First-principles data

formula	space group	system	method	remark	result
cristobalite-like GeSe2	I-42d	vanadium (V, which isn't a vacancy) on Ge's site	r²SCAN+rVV10	-	no. of unpaired electrons for defect charge +1 0.0; no. of unpaired electrons for defect charge 0 1; no. of unpaired electrons for defect charge -1 2; no. of unpaired electrons for defect charge -3 2; V local moment for q = 0 (PAW sphere) 1.12 Bohr magnetons; V local moment for q = -1 (PAW sphere) 1.81 Bohr magnetons
4H-carborundum	-	P_Si–O_C pair, 4H polytype, charge +2, spin 1/2, on the hexagonal site of C and the quasi-cubic site of Si, about Cs symmetry, nucleus: P with 3 C at 1.78 to 1.79 Å, part of the defect and with the most spin	PBEsol on HSE06 geometries	the isotropic part lacks core polarization; in a test radical the isotropic part was over 25% off the all-electron value	³¹P isotropic hyperfine interaction a_iso 693 MHz; ³¹P anisotropic hyperfine coupling constant b (A∥ = a + 2b) 185 MHz
gas-phase dissociative ionization e⁻ + NbO(OMe)3 → Nb(OMe)3 + O⁺ + 2 e⁻	-	-	PBE0-D3(BJ)//ωB97X-D3(BJ)	not checked against measurements	0 K thermochemical threshold energy 21.47 eV
free pair of neutral aluminum and selenium atoms	-	zero of energy at infinitely separated atoms, lowest electronic state obtained	scalar-relativistic r²SCAN	not checked against measurements	pair potential V(r) at r = 1.2 Å 33.09 eV; pair potential V(r) at r = 1.3 Å 21.19 eV; pair potential V(r) at r = 1.4 Å 12.66 eV; pair potential V(r) at r = 1.5 Å 6.631 eV; pair potential V(r) at r = 1.6 Å 2.467 eV; pair potential V(r) at r = 1.8 Å -2.093 eV